Computed values

With HSE06, we obtain for AlCuMg2(110) (space group P4mm, #99) (8.5 Å film) a computed band gap of 0.00 eV.
With PBEsol, we obtain for a 2D sheet of SnPd5Te2 a DOS near EF (about ±0.4 eV) of 0.443 states/eV per atom.
With HSE06, we obtain for Sn2Pt2NbSc(100) (space group Pmn2_1, #31) (8.8 Å film) an ionization potential (IP) of 4.26 eV.
With rMS-RPBEl, we obtain for Ti3Pd5 (space group P4/mmm) a DOS near EF (about ±0.4 eV) of 0.684 states/eV per atom.